With DFT (r2SCAN), we obtain for Y₄GaTeS₂ (space group #10) a shear modulus G of 42.8 GPa, an elastic modulus of 108 GPa, a Poisson ratio of 0.26, a theoretical density of 5.25 g/cm^3, a bulk modulus (K) of 73.5 GPa and a universal anisotropy factor AU of 1.2.
Calculations on Ba₂Se₃ (space group #109) with r2SCAN+rVV10 yield a dNN(Se–Se) of 2.40 Å and a nearest-neighbour bond length d(Ba–Se) of 3.18 Å.
With DFT (r2SCAN), we obtain for Ba₃Zn₃Ge₂ (space group #63) an intensity reflection coefficient at 450 nm of 43 %, an intensity reflection coefficient at 550 nm of 43 %, an intensity reflection coefficient at 633 nm of 47 % and an intensity reflection coefficient at 650 nm of 48 %.
Calculations on ZnP (space group #61) with DFT (r2SCAN) yield a slope of Eg versus pressure of -41.0 meV/GPa, a calculated volumetric deformation potential of the energy gap of 3.51 eV, a calculated change in the smallest direct energy gap per unit volumetric strain of -1.01 eV and a bulk modulus (K) of 85.6 GPa.
With r2SCAN+U, we obtain for VHP₂O₇ (space group #4) a mean local plus induced spin moment per V atom of 2 μ_B.
Calculations on Pd₈PtSb₂ (space group #12) with DFT (r2SCAN) yield a calculated E_gap with SO coupling of 0.00 eV.
Calculations on Mg₂TiRh₄Ga (space group #123) with DFT (r2SCAN) yield a gallium 4p occupation number per atom of 2.5 and a barycentre of the filled part of the Ga 4p band referenced to the Fermi energy of -3.59 eV.
With DFT (r2SCAN), we obtain for Ca4Au3Ga (space group Pmm2) a C44 of 24.0 GPa, a C55 of 17.9 GPa and a C66 of 30.3 GPa.